YP3O9 (Cc), electrons
functional: r²SCAN with spin–orbit coupling
900 K Seebeck coefficient when doped to 1e+18 carriers per cubic centimeter: -562 μV K⁻¹
900 K Seebeck coefficient when doped to 1e+19 carriers per cubic centimeter: -364 μV K⁻¹
900 K Seebeck coefficient when doped to 1e+20 carriers per cubic centimeter: -178 μV K⁻¹